{"compound": "thorite (ThSiO4)", "method": "r2SCAN", "√⟨u_c²⟩ of Th at 298 K [Å]": 0.053, "square root of the mean-square displacement (MSD) of Th along an axis normal to c at 298 K [Å]": 0.063, "√⟨u_c²⟩ of Si at 298 K [Å]": 0.052, "square root of the mean-square displacement (MSD) of Si along an axis normal to c at 298 K [Å]": 0.067, "√⟨u_c²⟩ of O at 298 K [Å]": 0.071, "square root of the mean-square displacement (MSD) of O along an axis normal to c at 298 K [Å]": 0.089}
{"compound": "TlNdTe2", "space_group": "R-3m", "method": "r2SCAN+rVV10", "remark": "without LO-TO splitting", "top zone-centre optical mode [cm⁻¹]": 142}
{"compound": "Nb2MoO6", "space_group": "P2/c", "method": "r2SCAN+U", "c_V(298 K) [J g⁻¹ K⁻¹]": 0.451}
{"compound": "Rb2LiCoH6", "space_group": "P-3m1", "system": "at 300 kelvin", "method": "r2SCAN", "intragrain lattice thermal conductivity along a for a grain size of 100 nm [W m⁻¹ K⁻¹]": 2.0, "single-grain lattice thermal conductivity κ_l (b axis, 100 nm grain) [W m⁻¹ K⁻¹]": 2.0, "phonon thermal conductivity in the c direction inside one 100 nm grain [W m⁻¹ K⁻¹]": 5.4}